Crystal, Space group, Case, Theory, Remark, Result
cubic BiRhS, "P2_13, #198", F dopant on a S site (F_S), hybrid DFT (HSE06), further charges may be stable, (+/0) level relative to the valence band maximum 0.94 eV; (+/0) level's depth below the conduction band minimum 0.00 eV
triclinic NiSb2F12, "P-1, #2", -, r2SCAN+U+rVV10, -, Ni-site μ_spin magnitude (incl. SOC) 1.77 μB
triclinic As2Se3, "P-1, #2", "P dopant on a Se site (P_Se), site 2i at 0.23 0.38 0.24", hybrid DFT (HSE06), -, (+/0) level relative to the valence band maximum 0.49 eV; (+/0) level's depth below the conduction band minimum 1.41 eV; (0/−) level relative to the valence band maximum 1.01 eV; (0/−) level's depth below the conduction band minimum 0.89 eV
cubic Ga4Sb3As, "P-43m, #215", "(100) surface plane, outermost layer half a layer of SbAs, subsurface 2 Ga", r2SCAN+rVV10, -, outward displacement of the outermost Sb atoms relative to the slab centre 0.17 angstrom; outward displacement of the outermost As atoms relative to the slab centre -0.06 angstrom
rhombohedral Nb2Ru3Ge2, "R3m, #160", "(10-11) surface plane, outermost layer half a layer of Ge, subsurface Ru, Nb, Ru, Ge and Ru", DFT (r2SCAN), -, WF 4.22 eV
tetragonal CaGaN, "P4/nmm, #129", "(100) surface plane, outermost layer half a layer of CaGaN, subsurface CaGaN", DFT (r2SCAN), -, surface formation energy 1.00 J m-2
alumotantite (AlTaO4), -, Al-site vacancy (V_Al), r2SCAN with HSE06 band edges, -, number of unpaired electrons (q = +3) 0.00; number of unpaired electrons (q = 0) 1; number of unpaired electrons (q = -1) 0.00; number of unpaired electrons (q = -3) 0.00
hexagonal Pt2Si, -, "neutral Pt-site vacancy (V_Pt), site 3f at 0.38 0 0, Pt-rich", DFT (r2SCAN), "Another defect let the crystal relax to a form that is 15 meV per atom lower, so the crystal is unstable at 0 K, and these numbers are for the undistorted form", unrelaxed E_form 0.91 eV; Δμ_tot 0.0 μB
ferroelectric LiNbO3, "R3c, #161", Nb-on-Li antisite (Nb_Li), hybrid DFT (HSE06), -, "spectral width of the emission at room temperature (h⁺ capture, initial q = +3) 0.70 eV"
tetragonal SnO2, "P4_2/mnm, #136", "diffusion of interstitial Ta, rutile, q=+3", DFT (r2SCAN), "At the lowest form or the saddle a carrier is only weakly bound, and spreads over much of the supercell", 2D migration barrier in the (0 0 1) plane 1.83 eV; 3D migration energy Em (upper bound) 2.30 eV
D022 TaPd3, -, "(001) surface plane, outermost layer half a layer of Pd, subsurface TaPd", DFT (r2SCAN), -, outward displacement of the outermost Pd atoms relative to the slab centre -0.23 angstrom
wurtzite GaN, -, Si–vacancy defect pair (Si_Ga–V_N), hybrid DFT (HSE06), Si_Ga–v_N(+4) may not be converged, (4+/2+) level relative to the valence band maximum 0.37 eV; (4+/2+) level's depth below the conduction band minimum 2.83 eV
(GdxHo1−x)2Ti2O7 (x = 0.25), "Fd-3m, #227", chemically disordered alloy, DFT (r2SCAN), -, volume 11.7 Å^3/atom
CoMn2O6, P-31m, -, r2SCAN+U+rVV10, -, local magnetic moment on Co 1.17 μB; local magnetic moment on Mn 2.68 μB; local magnetic moment on O -0.07 μB
orthorhombic Th2O(PO4)2, "Cmce, #64", Th interstitial (Th_i), r2SCAN with HSE06 band edges, -, (4+/2+) level relative to the valence band maximum 3.22 eV; (4+/2+) level's depth below the conduction band minimum 3.73 eV; (2+/+) level relative to the valence band maximum 5.17 eV; (2+/+) level's depth below the conduction band minimum 1.78 eV
hexagonal DyRh3B2, "P6/mmm, #191", "(11-21) surface plane, outermost layer Rh, subsurface DyRh2B2", DFT (r2SCAN), -, WF 4.21 eV
tetragonal Na5Nd4Si4O16F, "I-4, #82", "O-site vacancy (V_O), site 8g at 0.05 0.18 0.22", DD-RSH-CAM, further charges may be stable; 4f levels left out, (2+/0) level relative to the valence band maximum 5.42 eV; (2+/0) level's depth below the conduction band minimum 3.02 eV
InO, I4/mmm, In vacancy, r2SCAN with HSE06 band edges, further charges may be stable, (+/−) level relative to the valence band maximum 0.78 eV; (+/−) level's depth below the conduction band minimum 0.85 eV; (−/2−) level relative to the valence band maximum 1.35 eV; (−/2−) level's depth below the conduction band minimum 0.29 eV
monoclinic Sr2Hf3O8, "C2/m, #12", "(100) surface plane, outermost layer Sr, subsurface 4 O, from the bulk band edges", DFT (r2SCAN), -, IP 3.63 eV
rhombohedral PbNiF6, "R-3, #148", "(10-11) surface plane, outermost layer half a layer of Ni, subsurface F, from the bulk band edges", hybrid DFT (HSE06), -, electron affinity 7.53 eV
tetragonal Cd4Te2SeS, "I-42m, #121", "(110) surface plane, outermost layer Cd2Te2, subsurface Cd2SeS, from the bulk band edges", r2SCAN+rVV10, -, electron affinity 4.87 eV
trigonal MgZn7O8, "P3m1, #156", "Li dopant on a Zn site (Li_Zn), site 1b at 1/3 2/3 0.5", r2SCAN with HSE06 band edges, further charges may be stable, (0/−) level relative to the valence band maximum 0.54 eV; (0/−) level's depth below the conduction band minimum 2.28 eV
tetragonal Ag2ZnSiO4, "I-4, #82", "silver–zinc anti-site defect pair, charge: 0", DFT (r2SCAN), -, defect formation energy E_form of a closely spaced antisite pair 1.30 eV
Bi2ZnZrO6, R3, Al on Zn's site, r2SCAN with HSE06 band edges, -, "spectral width of the emission at room temperature (h⁺ capture, initial q = 0) 0.70 eV"